{"compound": "LaTi4S8", "space_group": "R-3m", "method": "DFT (r2SCAN)", "crystal density [g/cm³]": 3.46, "decomposition energy (negative if stable) [meV per atom]": 13, "atomization energy per atom [eV per atom]": 5.31, "density of states at the Fermi level [per eV per atom]": 0.52}
{"compound": "CsRb2Au7", "space_group": "Amm2", "method": "DFT (r2SCAN)", "crystal density [g/cm³]": 10.00, "decomposition energy (negative if stable) [meV per atom]": -1, "atomization energy per atom [eV per atom]": 2.91, "density of states at the Fermi level [per eV per atom]": 0.22}
{"compound": "monoclinic In3Se2S2", "space_group": "C2/m", "method": "DFT (r2SCAN)", "crystal density [g/cm³]": 5.60, "decomposition energy (negative if stable) [meV per atom]": 54, "atomization energy per atom [eV per atom]": 3.27, "density of states at the Fermi level [per eV per atom]": 0.17}
{"compound": "ScNi4P2", "space_group": "P42/mnm", "method": "DFT (r2SCAN)", "crystal density [g/cm³]": 6.75, "decomposition energy (negative if stable) [meV per atom]": -34, "atomization energy per atom [eV per atom]": 5.06, "density of states at the Fermi level [per eV per atom]": 0.68}
{"compound": "rhombohedral scandium telluride (Sc3Te4)", "space_group": "R3m", "method": "vdW-DF-cx", "crystal density [g/cm³]": 5.51, "decomposition energy (negative if stable) [meV per atom]": 77, "density of states at the Fermi level [per eV per atom]": 0.34}
{"compound": "orthorhombic Na-Sr-Zn compound Na3Sr3Zn", "space_group": "Imm2", "method": "DFT (r2SCAN)", "crystal density [g/cm³]": 2.31, "decomposition energy (negative if stable) [meV per atom]": 99, "density of states at the Fermi level [per eV per atom]": 0.76}
{"compound": "monoclinic LiErO2", "method": "DFT (r2SCAN)", "crystal density [g/cm³]": 6.87, "decomposition energy (negative if stable) [meV per atom]": 13}
{"compound": "CsCl-type MgRh", "space_group": "Pm-3m", "method": "DFT (r2SCAN)", "crystal density [g/cm³]": 7.17, "decomposition energy (negative if stable) [meV per atom]": -62, "atomization energy per atom [eV per atom]": 4.04, "density of states at the Fermi level [per eV per atom]": 0.45}